## [Sb(C2H3O2)2(OH)(H2O)] dissolved in water, seesaw, singlet, ligand bound by 2 carboxyl O; ligand, in any protonation state: acetate
ωB97M-V/SMD//B3LYP-D4 with no outer waters results
net atomic charge of antimony from intrinsic atomic orbitals: 1.65 e
mean intrinsic atomic orbital charge per acetate ligand: -0.59 e
intrinsic atomic orbital (IAO) charge of the hydroxo ligand: -0.52 e
total IAO partial charge of the H₂O ligand: 0.06 e
max q_IAO(H): 0.421 e

## [Sb(C2H4NO2)(OH)5]− in water, octahedral, singlet, ligand bound by 1 amine N; ligand, in any protonation state: glycinate
ωB97M-V/SMD//B3LYP-D4 with no outer waters results
net atomic charge of antimony from intrinsic atomic orbitals: 2.36 e
q_IAO(glycinate): -0.61 e
mean IAO charge of the hydroxo ligands: -0.55 e
max q_IAO(H): 0.399 e